| formula | space group | system | functional | remark | result |
|---|---|---|---|---|---|
| gaseous Rh(O2CH) | - | name: (formato)rhodium | PBE0-D3(BJ)//ωB97X-D3(BJ) | not checked against measurements; a ground state's spin is unsure | adiabatic electron affinity 1.09 eV; vertical detachment energy of the anion 1.42 eV |
| supported Mo_4 cluster on θ-TaN(0001) terminated by a complete NH layer at the next N positions | - | putative global minimum, unreacted with the surface | RPBE | the same calculation in r2SCAN+rVV10 missed its lab check; rests on an intact structure that is metastable against reacting with the surface; an idealized termination | energy gain per atom on clustering of isolated adatoms (positive if clustering is favorable) 1.00 eV; reaction energy for cluster(N) → cluster(N−1) + isolated adatom, all adsorbed 1.39 eV; formation energy per atom with respect to bulk metal 2.51 eV; binding energy per atom relative to free atoms (positive = bound) 3.14 eV; E_frag (2 + 2 atoms, fragments adsorbed) 1.97 eV |
| ferroelectric Pca2_1 Hf₀.₅Zr₀.₅O₂(001) film sandwiched between W(110) electrodes under short-circuit conditions | - | 8 cation planes thick, ordered alloy, bcc W strained to fit the film, abrupt single-domain model, polarization counted from cubic fluorite, with 1/2 H added for each outermost cation at its top interface, polarized toward the top interface, at the interface that the polarization points toward | r2SCAN+rVV10 | not checked against measurements | density of atomic contacts across the interface between film-side H and electrode-side W 5.0 per nm²; length of the shortest contact between hydrogen in the film and tungsten in the electrode 1.77 angstrom; average H(film)–W(electrode) contact distance 1.84 angstrom; density of atomic contacts across the interface between film-side O and electrode-side W 8.8 per nm²; length of the shortest contact between oxygen in the film and tungsten in the electrode 2.03 angstrom; average O(film)–W(electrode) contact distance 2.12 angstrom |
| H interstitial near the nitrided SiO₂/4H-SiC interface on the polar (0001) and (000-1) faces | - | 4.9 Å into the 4H-SiC from interface 1, the Si face, (0001), of 4H-SiC against nitrided SiO2, bonded to 1 C + 1 Si at charge +1, bonded to 4 Si at charge -1 | r²SCAN | one site in one model; its depth differs with its charge; the same calculation in HSE06 missed its lab check | effective Hubbard correlation energy U of the defect at charge 0 -1.10 eV |
| wurtzite-structure AlN with 25% of its cation sites occupied by Lu | - | fully relaxed, single Al₃₆Lu₁₂N₄₈ SQS | HSE06 | this method missed its lab check | calculated electronic band gap (counting any defect levels) 4.5 eV |
| pristine Pt(111) | - | reaction [C2H5O]* + Ru(tmm)(CO)3 → [C2H5O]Ru(tmm)(CO)2* + CO (Ru(tmm)(CO)3 = tricarbonyl(trimethylenemethane)ruthenium) at a full inhibitor layer of ethanol (bound by EtOH → C2H5O* + ½ H2; 4.2 per nm²), at a gas pressure of 10 Pa, in a 1.67 nm² simulation cell | transition-state theory on optB88-vdW//r2SCAN+rVV10 | not checked against measurements; an unconfirmed saddle; the reference layer relaxed to a lower form; with estimated vibrations | log10(r_net / s⁻¹) per site at 150 °C, competing reactions neglected -14.0; log10(r_net / s⁻¹) per site at 250 °C, competing reactions neglected -11.7; log10(r_net / s⁻¹) per site at 350 °C, competing reactions neglected -10.1 |
| NiSi₂ | Fm3̄m, no. 225 | freestanding nanowire (growth direction [110], diameter 0.81 nm), 15 atoms per unit cell, composition Ni₅Si₁₀ | RPBE on rescaled r2SCAN geometries | not checked against measurements; run without spin, though it may be magnetic | E − E_bulk per atom at 0 K 0.520 eV/atom; excess energy normalized by the nominal surface area at 0 K 1.25 J/m2 |
| gaseous InCl3(NHMe2) | - | name: trichloro(dimethylamine)indium | ωB97M-V//ωB97X-D3(BJ) | - | Cl 3p component of the MO emptied upon vertical ionization 99 %; r_rms of the orbital vacated on vertical ionisation 2.3 angstrom |
| wurtzite AlN with 8.33% Zn and 8.33% Hf on the cation sublattice | - | (0001) film, +1% epitaxial strain, one Al₄₀Zn₄Hf₄N₄₈ SQS supercell, single-domain state | r²SCAN | not checked against measurements | stiffness tensor element c11 346 GPa; stiffness tensor element c12 128 GPa; stiffness tensor element c13 112 GPa; stiffness tensor element c33 297 GPa; stiffness tensor element c44 112 GPa |
| Al | Fm3̄m, no. 225 | freestanding nanowire (growth direction [111], diameter 2.1 nm), 151 atoms/cell | RPBE on rescaled r2SCAN geometries | - | N(E_F) 0.502 states/(eV atom) |
| the gas-phase reaction Si(CH3)2(N(CH3)2)2 + Si(O)(OSiH3)3 → Si(CH2)(CH3)(N(CH3)2)2 + Si(OH)(OSiH3)3 | - | second reactant: a molecular model of a non-bridging oxygen, which is an Si-O radical; surface modeled: silica | transition-state theory with Eckart tunneling on PBE0-D3(BJ)//ωB97X-D3(BJ) | not checked against measurements; overstated, as the saddle lies below the reactants | common logarithm of the high-pressure limiting rate coefficient in cm³ molecule⁻¹ s⁻¹ at 100 °C -13.0; common logarithm of the high-pressure limiting rate coefficient in cm³ molecule⁻¹ s⁻¹ at 200 °C -14.0; common logarithm of the high-pressure limiting rate coefficient in cm³ molecule⁻¹ s⁻¹ at 300 °C -14.6; common logarithm of the high-pressure limiting rate coefficient in cm³ molecule⁻¹ s⁻¹ at 400 °C -15.0 |
| amorphous TiO₂ surface with an OH density of 4.1 nm⁻² | - | MoO2Cl2 adsorbed on a full inhibitor layer of bis(dimethylamino)dimethylsilane (bound by SiMe2(NMe2)2 + H* → SiC4H12N* + C2H7N; 2.0 per nm²), simulation cell cross-section 1.46 nm² | r2SCAN+rVV10 | one patch of a glass that a learned potential made | closest O···Ti contact, O of the molecule to Ti of the surface 2.19 angstrom; closest Mo···O contact, Mo of the molecule to O of the surface 2.19 angstrom; precursor Mo height above the top non-hydrogen atom of the undisturbed layer -2.5 angstrom; adsorbate net charge from Bader analysis -0.11 e |